Calculated properties

Formula  System  Method  Remark  Shortest I–Hf_surf bond distance [Å]  d_max(I–Hf) to the surface [Å]  Δz above the uppermost heavy atom of the adsorbate-free surface [Å]
clean monoclinic HfO₂(1̄11) surface  I atom (bonded to 2 Hf of the surface) of reacted TiI4 (split into I3Ti (on Hf and O) and I (on Hf)), adsorbed at a surface density of 0.76 × 10¹⁴ per cm²  r²SCAN+rVV10  other products may be lower  2.94  3.35  1.4